| Crystal | Symmetry | Case | Method | Remark | Result |
|---|---|---|---|---|---|
| MnFe2Co2 | C2/m | - | DFT (r2SCAN) | - | net moment 2.53 μB per atom |
| NbW2CN2 | Amm2 | O substituting for N (next to 2 Nb and 4 W), 10% O | DFT (r2SCAN) | - | density of states within about 0.4 eV of the Fermi level 0.344 states/eV per atom |
| TiMo3S7Se | Pm | neutral S vacancy (site 3 of 7), 24-atom cell | GFN1-xTB (tight binding) | doubtful: it relaxed to a cell whose proportions differ from the given one's by over 8% | density of states within about 0.4 eV of the Fermi level 0.485 states/eV per atom |
| La2AgCu3Al4 | P-4m2 | Au_Ag, 1 out of 4 | HISS | - | density of states within about 0.4 eV of the Fermi level 0.497 states/eV per atom |
| Ag2CuAlSe4 | I-4 | - | r2SCAN+D3(BJ)-ATM | - | density of states within about 0.4 eV of the Fermi level 0.620 states/eV per atom |
| MgSc6Ir5 | Immm | - | DFT (PBEsol) | - | volume 16.8 Å³ per atom |
| (100)-oriented NaHgPS4 surface | I-4 | slab thickness = 15.9 Å | DFT (PBEsol) | - | mean distance to the nearest neighbour 2.210 Å; distance between the film's outermost nuclei 14.64 Å; shortest distance between two atoms 1.979 Å |
| MgCd3S2Se2 | R3m | (11-20) surface, 8.4 Å film | DFT (PBEsol) | - | surface energy 0.40 J/m² |